First-principles data

Q: What does PBEsol give for neutral C_Si in tetragonal Ge2SiC (P-4m2) (32-atom supercell, elemental reference states)?
A: The defect formation energy is 0.59 eV.

Q: What does SevenNet-l3i5 (machine-learned potential) give for neutral V_Be (8-fold site) in hexagonal Be5Hf (P6/mmm) (54-atom cell, Be-rich growth conditions)?
A: The defect formation energy is 1.84 eV.

Q: What does r²SCAN give for neutral V_Zn in tetragonal KZnBi (P4/nmm) (24-atom supercell, elemental reference states) (remark: doubtful)?
A: The defect formation energy is 0.69 eV.

Task: estimate the PBEsol+D3 result for neutral V_S in tetragonal SiS2 (I-42d) (24-atom cell, Si-rich growth conditions) (remark: doubtful: it includes the strain energy of another functional's geometry).
Answer: defect formation energy 1.38 eV

Q: What does RPBE give for neutral O_i in trigonal Nb2WCN2 (P3m1) (24-atom supercell, elemental reference states) (remark: doubtful: it includes the strain energy of another functional's geometry)?
A: The defect formation energy is 4.32 eV.

Q: What does PBE give for neutral Sn_S in trigonal MgSn2SSe2 (P-3m1) (24-atom supercell, elemental reference states)?
A: The defect formation energy is 2.21 eV.

Q: What does PW91 give for a neutral Ge interstitial in Mg2TiGeO6 (R3) (40-atom cell, from the pure elements) (remark: doubtful: it includes the strain energy of another functional's geometry)?
A: The defect formation energy is 5.94 eV.

Measurements on C (graphite, P63/mmc) find a vacancy formation energy of 7 eV.
Q: What does PBE give for neutral V_C in diamond (C) (54-atom supercell, elemental reference states)?
A: The defect formation energy is 6.07 eV.